Formula; Symmetry; Theory; Result
InGaB2N4; I-42m; PET-OMat-S (machine-learned potential); "shear modulus (Hill average) 133.9 GPa; Young's modulus (Hill average) 333.4 GPa; elastic constant C11 336.6 GPa; elastic constant C12 144.1 GPa; elastic constant C13 147.6 GPa; elastic constant C33 421.0 GPa"
ordered Rb0.5K2.5P; P3m1; Hartree-Fock; "shear modulus (Hill average) 6.64 GPa; Young's modulus (Hill average) 17.23 GPa; elastic constant C11 24.64 GPa; elastic constant C12 12.64 GPa; elastic constant C13 5.78 GPa"
LuTlSe2; R-3m; PET-OMAD-S (machine-learned potential); "shear modulus (Hill average) 19.15 GPa; Young's modulus (Hill average) 49.66 GPa; elastic constant C11 64.05 GPa; elastic constant C12 26.05 GPa; elastic constant C13 30.05 GPa; elastic constant C33 65.47 GPa"
CaAlGaSe4; Ama2; PBEsol; "shear modulus (Hill average) 21.98 GPa; Young's modulus (Hill average) 55.18 GPa; Poisson's ratio (Hill average) 0.255; longitudinal speed of sound in a polycrystal 3.898 km/s; transverse speed of sound in a polycrystal 2.235 km/s"
CdBe3STe3; R3m; PET-MAD-S 1.6 (machine-learned potential); "shear modulus (Hill average) 30.42 GPa; Young's modulus (Hill average) 77.38 GPa; elastic constant C11 99.09 GPa; elastic constant C12 31.02 GPa; elastic constant C13 34.89 GPa; elastic constant C33 109.8 GPa"
MoCrN; P4/nmm; MACE-MPA-0 (machine-learned potential); "shear modulus (Hill average) 89.65 GPa; Young's modulus (Hill average) 242.2 GPa; elastic constant C11 419.5 GPa; elastic constant C12 279.4 GPa; elastic constant C13 169.8 GPa; elastic constant C33 383.8 GPa"
Sr2ZnO3; Immm; rigid-ion Morse (force field); "shear modulus (Hill average) 43.71 GPa; Young's modulus (Hill average) 112.2 GPa; Poisson's ratio (Hill average) 0.283; longitudinal speed of sound in a polycrystal 5.204 km/s; transverse speed of sound in a polycrystal 2.863 km/s; elastic Debye temperature 385.4 K"
ordered TaW0.5Mo0.5; F-43m; EAM (force field); "shear modulus (Hill average) 98.92 GPa; Young's modulus (Hill average) 260.4 GPa; elastic constant C11 347.9 GPa; elastic constant C12 180.2 GPa; elastic constant C44 110.5 GPa; Poisson's ratio (Hill average) 0.316"